[HSE06 on r2SCAN geometries] aluminum nitride (space group F-43m), (111) ESF (remark: not checked against measurements): fault energy per unit area = -184 mJ/m²
[DFT (r2SCAN)] InAs (space group F-43m), coherent twin boundary on (111), a rotation twin, under 3% compressive strain along the plane's normal, counting the work against that constant stress (remark: not checked against measurements): fault energy per unit area = 18.9 mJ/m²
[DFT (r2SCAN)] SiC (space group P63mc), single Shockley stacking fault (4,2) on (0001), 6H polytype, Zhdanov numbers counted towards the Si face: fault energy per unit area = 2.3 mJ/m²
[LDA on r2SCAN geometries] boron nitride (space group F-43m), antiphase domain boundary on (110), after shear displacement parallel to the boundary plane, starting from the ideal structure (remark: not checked against measurements): fault energy per unit area = 5983 mJ/m²
[PBEsol on r2SCAN geometries] aluminum antimonide (space group F-43m), intrinsic-type stacking fault on the (111) plane: fault energy per unit area = 22.2 mJ/m²
[DFT (r2SCAN)] GaP (space group F-43m), coherent twin boundary on (111), a rotation twin, under 2% tensile biaxial strain in the plane (remark: not checked against measurements): fault energy per unit area = 29.7 mJ/m²
[HSE06 on r2SCAN geometries] aluminum arsenide (space group F-43m), (110) APB with an in-plane rigid-body translation, after shear displacement parallel to the boundary plane, starting from the ideal structure (remark: not checked against measurements): fault energy per unit area = 618 mJ/m²
[LDA on r2SCAN geometries] GaN (space group P63mc), prismatic stacking fault on (11-20), with a shift of 1/2[1-101] (remark: not checked against measurements): fault energy per unit area = 1036 mJ/m²
[HSE06 on r2SCAN geometries] indium nitride (space group P63mc), IDB* configuration of the (10-10) inversion domain boundary, free-electron density of 2×10²⁰ /cm³ (remark: not checked against measurements; the cell has little or no gap): fault energy per unit area = 196 mJ/m²
[PBEsol on r2SCAN geometries] gallium arsenide (space group P63mc), growth-type intrinsic stacking fault (I1) on (0001) (remark: not checked against measurements): fault energy per unit area = -27.2 mJ/m²
[LDA on r2SCAN geometries] zinc telluride (space group F-43m), antiphase domain boundary on (110), laterally shifted from the ideal geometry, 3% out-of-plane compression, constant-stress work term included (remark: not checked against measurements): fault energy per unit area = 1149 mJ/m²
[HSE06 on r2SCAN geometries] indium phosphide (space group F-43m), embedded four-layer slab with hexagonal stacking on (111), both interfaces combined (remark: not checked against measurements): fault energy per unit area = 35.7 mJ/m²
[PBEsol on r2SCAN geometries] boron arsenide (space group F-43m), coherent (111) twin boundary, ortho-twin, ε∥ = −2% (biaxial) (remark: not checked against measurements): fault energy per unit area = -23.7 mJ/m²
[LDA on r2SCAN geometries] boron phosphide (space group F-43m), embedded four-layer slab with hexagonal stacking on (111), both interfaces combined (remark: not checked against measurements): fault energy per unit area = 122 mJ/m²
[DFT (r2SCAN)] nickel monoaluminide (space group Pm-3m), antiphase domain boundary on (110), displacement vector 1/2[1-11], after lateral sliding from the ideal structure, 2% in-plane biaxial tensile strain (remark: this method missed its lab check): fault energy per unit area = 536 mJ/m²